Formula; System; Method; Remark; Result
amorphous HfO2 with 6.7×10¹⁴ OH/cm²; "reaction O-H* + Hf(MeCp)2Me2 → O-Hf(MeCp)2Me* + CH4 (Hf(MeCp)2Me2 = dimethylbis(methylcyclopentadienyl)hafnium) at a full inhibitor layer of acetylacetone (enol) (bound by Hacac + OH* → C5H7O2* + H2O; 3.3 per nm²), less one molecule per cell,, 1.19 nm² supercell"; HSE06-D3(BJ)//r2SCAN+rVV10; "not checked against measurements; a surface atom is drawn up, over an unknown barrier; an unconfirmed saddle; one patch of a glass that a learned potential made"; "TS energy relative to separated reactants 1.10 eV; activation barrier relative to the adsorbed state 1.90 eV; shift of the transition-state energy by the inhibitor, inhibited less uninhibited surface, each at its best site 1.73 eV"
wurtzite-type CoO(0001) surface with a bridging OH coverage of 5.7 nm⁻² (model of the native oxide of Co); "reaction C4H9S* + H2 → BuSH + H* at a full inhibitor layer of butanethiol (bound by BuSH + OH* → C4H9S* + H2O; 5.7 per nm²), 1.40 nm² supercell"; rev-vdW-DF2//r2SCAN+rVV10; "r2SCAN+rVV10 missed its lab check on layers' densities and losses; a higher saddle may lie on the way; an unconfirmed saddle; the reference surface relaxed to a lower form; the surface rearranged as it relaxed; this method nearly closes the oxide's gap"; TS energy relative to separated reactants 1.00 eV
bare Ru(0001) surface; "reaction MeSO3H → CH3O3S* + H* (by C-H scission; MeSO3H = methanesulfonic acid), 1.01 nm² supercell"; r2SCAN+rVV10; this method missed its lab check on barriers; TS energy relative to separated reactants -0.56 eV
bare W(110) surface; "reaction [C6H5N]H* + Y(MeCp)3 → [C6H5N]Y(MeCp)2* + MeCpH (Y(MeCp)3 = tris(methylcyclopentadienyl)yttrium) at a full inhibitor layer of aniline (bound by aniline → C6H6N* + ½ H2; 2.7 per nm²), 1.48 nm² supercell"; optB88-vdW//r2SCAN+rVV10; not checked against measurements; "TS energy relative to separated reactants 0.70 eV; activation barrier relative to the adsorbed state 1.93 eV; energy change of reaction from isolated reactants to adsorbed products -0.17 eV; reaction energy from the separated reactants to the separated products 0.68 eV"
amorphous SiO2 with 4.1×10¹⁴ OH/cm²; "reaction O-[C10H23Si]* + Hf(NMe2)4 → O-Hf(NMe2)3* + [C10H23Si]NMe2 (Hf(NMe2)4 = tetrakis(dimethylamido)hafnium) at a full inhibitor layer of (dimethylamino)dimethyl(octyl)silane (bound by SiMe2(nOct)(NMe2) + H* → SiC10H23* + C2H7N; 2.8 per nm²), less one molecule per cell,, 1.45 nm² supercell"; ωB97M-V//r2SCAN+rVV10; "not checked against measurements; a higher saddle may lie on the way; an unconfirmed saddle; one patch of a glass that a learned potential made; the reference layer relaxed to a lower form; the slab has a lower form"; "TS energy relative to separated reactants 1.43 eV; activation barrier relative to the adsorbed state 2.42 eV"
bare Cu(111); "reaction [C4H9S]* + Ru(EtCp)(dmpd) → dmpd* + [C4H9S]Ru(EtCp) (Ru(EtCp)(dmpd) = (2,4-dimethylpentadienyl)(ethylcyclopentadienyl)ruthenium) at a full inhibitor layer of butanethiol (bound by BuSH → C4H9S* + ½ H2; 6.1 per nm²), less one molecule per cell,, 1.48 nm² cell"; optB88-vdW//r2SCAN+rVV10; "not checked against measurements; an inhibitor lifts off the surface, over an unknown barrier; from a constrained structure, not a true saddle; its electronic state is in doubt"; "TS energy relative to separated reactants 4.02 eV; activation barrier relative to the adsorbed state 4.86 eV"
bare TiN(100); "reaction Ru(tmm)(CO)3 → Ru(tmm)(CO)2* + CO* (Ru(tmm)(CO)3 = tricarbonyl(trimethylenemethane)ruthenium) at a full inhibitor layer of isopropanol (bound by iPrOH → C3H7O* + ½ H2; 5.0 per nm²), 1.78 nm² cell"; rev-vdW-DF2//r2SCAN+rVV10; not checked against measurements; "TS energy relative to separated reactants 2.03 eV; shift of the transition-state energy by the inhibitor, inhibited less uninhibited surface, each at its best site 2.33 eV; energy change of reaction from isolated reactants to adsorbed products 0.86 eV"
amorphous-like RuO2 layer on Ru(0001) with 3.8 surface OH per nm² (modelling Ru's native oxide); "reaction AlMe2(OiPr) → C5H12AlO* + H* (by C-H scission; AlMe2(OiPr) = isopropoxodimethylaluminium), 1.57 nm² supercell"; optB88-vdW//r2SCAN+rVV10; "r2SCAN+rVV10 missed its lab check on barriers; a structure isn't fully relaxed; its electronic state is in doubt; one patch of a glass that a learned potential made; other bonds change too; the reference surface relaxed to a lower form"; TS energy relative to separated reactants -0.89 eV